DFT results

1. Ba3Ta2CrO9 (space group P-3m1), +2% strain applied along the [0001] axis: r2SCAN-L magnetic moment 0.13 μB/atom
2. Mo2Ir3Co3 (space group Pm), uniaxial ε_[100] = +1.5%, ε_⊥ = 0: DFT (PBEsol) magnetic moment 0.13 μB/atom
3. Mn3Cu3Se8 (space group R-3m), spins 120° order: DFT-LDA magnetic moment 0.00 μB/atom
4. V3Mn2ReCo3Pt3 (space group P-1), +0.75% biaxial strain in the (100) plane: DFT (PBEsol) (remark: doubtful) magnetic moment 0.28 μB/atom
5. TlCdCrCl6 (space group P312): DFT-LDA magnetic moment 0.33 μB/atom
6. MnFe5PtCo (space group Amm2): DFT (PBEsol) magnetic moment 2.24 μB/atom
7. BaPbMnZn2As2O2 (space group I4mm): DFT (r2SCAN) magnetic moment 0.54 μB/atom
8. Li2UTe3 (space group C2/m): PBEsol+U magnetic moment 0.33 μB/atom
9. NiRuF6 (space group P312), uniaxial ε_[1-100] = -3%, ε_⊥ = 0: hybrid DFT (HSE06) magnetic moment 0.50 μB/atom
10. IrCo3 (space group Pm-3m), lattice fixed to that of IrPd3: WC magnetic moment 1.67 μB/atom
11. Fe2PtAl3 (space group P4/mmm): vdW-DF2 magnetic moment 0.00 μB/atom
12. CrFe5Cu2 (space group I4/mmm): rVV10 (remark: doubtful) magnetic moment 0.81 μB/atom
13. CrRePt6 (space group P4/mmm): LDA (VWN) magnetic moment 0.50 μB/atom
14. Co2Pt (space group Cmcm), spins up-up-down-down: DFT-LDA magnetic moment 0.00 μB/atom
15. Mg2V3O8 (space group C2/m), -3% biaxial strain in the (001) plane: DFT (r2SCAN) magnetic moment 0.08 μB/atom
16. Co3Al2Si (space group P4/mmm), AFM stacking of FM (110) layers: DFT (PBEsol) magnetic moment 0.00 μB/atom
17. Mn2FeIr2CoAl2 (space group P-4m2): DFT (PBEsol) magnetic moment 0.88 μB/atom
18. CoPt2Zn (space group P4mm), on the lattice of CoNi2Zn: hybrid DFT (HSE06) magnetic moment 0.52 μB/atom
19. Y2Co2In (space group P4/mbm): hybrid DFT (HSE06) (remark: doubtful) magnetic moment 0.41 μB/atom
20. IrCo2Ni2 (space group C2/m): vdW-DF2 magnetic moment 0.99 μB/atom
21. CoPt7 (space group Fm-3m): DFT (PBEsol) (remark: doubtful) magnetic moment 0.48 μB/atom
22. Pb4TiRuO8 (space group Cmmm): DFT (r2SCAN) magnetic moment 0.14 μB/atom
23. Co3Ni3GeSi5 (space group Pmm2): DFT (PBEsol) magnetic moment 0.11 μB/atom
24. Rb2MnFeC6N6 (space group Fm-3m), +1% strain applied along the [111] axis: optB86b-vdW+SOC magnetic moment 0.06 μB/atom